Computed values

We ran DFT-HSE06 on Ag2AlH5 (P4/mmm) (remark: doubtful: it includes the strain energy of another functional's geometry) and found that its formation energy from the elements is 0.43 eV/atom.

We ran r2SCAN+D3(BJ)+SOC on CF3I3Si (C2/m, no. 12) (at 1.5 GPa) and found that its volume is 25.2 A^3/atom.

We ran DFT-PBEsol on Al6NbZr (Amm2, no. 38) and found that its formation energy from the elements is -0.37 eV/atom.

We ran DFT-PBEsol on AsP2Sr (P-1, no. 2) (same cell size and shape as BaAsP2) and found that its θD from elastic constants is 255.5 K.

When MoTa8 (I4/mmm, no. 139) is calculated with DFT-PBEsol, the wavenumber of the lowest-lying optical phonon at the Brillouin zone centre (negative if imaginary) is 80.96 cm-1.

We ran DFT-r2SCAN on CaZnOTe (P63mc) and found that its electron band mass is 0.27 m0.

When FeRh3Al2 (P4/mmm) is calculated with DFT-PBEsol, the magnetization M is 0.68 μ_B/atom.

When Nb8Ta (I4/mmm, no. 139) is calculated with MACE-MPA-0 (machine-learned potential), the volume is 18.3 A^3/atom.

When CrP2 (chromium diphosphide) (P-6m2, no. 187) is calculated with SCAN (remark: doubtful: the gap is so narrow that the bands may be inverted), the reciprocal of the direction-averaged inverse hole effective mass is 0.578 m0.

We ran DFT-PBEsol on ordered Cd0.8Zn0.2S (I-4m2, no. 119) (biaxially strained by -1.6% in the (001) plane) and found that its optical transition energy (median) is 5.656 eV, its strain energy Es is 2.395 meV/atom and its average in-plane normal stress (+ tensile, − compressive) is -0.921 GPa.

When AsNb2P7Ta2 (P1, no. 1) is calculated with TASK, the calculated band gap is 0.00 eV.

We ran rMS-RPBEl on CdLiYb (P-6m2, no. 187) (ε_[11-20] = -1.5%, uniaxial) and found that its electronic DOS in a window of about ±0.2 eV centered on the Fermi energy is 0.673 states/eV per atom.

We ran DFT-r2SCAN on Co3NiRu3 (I4mm, no. 107) (biaxially strained by -3% in the (001) plane) (remark: doubtful) and found that its volume is 12.0 A^3/atom.

When GaAl2P3 (Cc) (-1% uniaxial strain along [100]) is calculated with DFT-PBEsol, the volume is 20.3 A^3/atom.

When Y2MnNi4P3 (P-4m2) is calculated with MACE-MPA-0 (machine-learned potential), the G_Hill is 61.89 GPa, the VRH Young's modulus is 162.2 GPa, the elastic modulus C11 is 226.4 GPa, the elastic modulus C12 is 84.63 GPa, the elastic modulus C13 is 115.3 GPa and the elastic modulus C33 is 203.9 GPa.

When As2BaHfO8 (P-3m1, no. 164) is calculated with CHGNet 0.3.0 (machine-learned potential) (remark: without LO-TO splitting), the top zone-centre optical mode is 964 cm-1.